Simulation summary

crystal & space group & system & theory & remark & result \\
\hline
SiI$_2$CH$_2$CHCH$_2$* -> SiICH$_2$CHCH$_2$* + I* on δ-Ni$_2$Si(100) with Ni termination, in the b < a < c setting & - & - & rev-vdW-DF2 & - & breaking Si-I bond distance at the TS 3.19 Å; abs(ν$_{imag}$) at the TS, rigid slab 13 cm⁻¹; total net Bader charge of the adsorbed species in the TS geometry -0.06 e; zero-point energy correction to the forward activation energy 0.00 eV \\
α-quartz germanium oxide & #152 & V$_{Ge}$-H$_{i}$, ground-state configuration in each charge state & DFT (r2SCAN) & not checked against measurements & relaxation volume for q = -1, E$_F$ at the VBM -15.2 Å³; relaxation volume for q = -1, E$_F$ at the CBM -21.9 Å³; gradient of formation energy against tensile biaxial strain, (001) plane, charge -1, p-type limit (E$_F$ at VBM) 98 meV/%; minimum ∂E$_{form}$/∂ε over orientations, uniaxial tension along [100] with lateral relaxation, charge state -1, Fermi level at E$_v$ -23 meV/%; upper limit over orientations of the formation energy vs. tensile strain slope, uniaxial stress along [100], charge -1, Fermi energy at the valence band edge 105 meV/% \\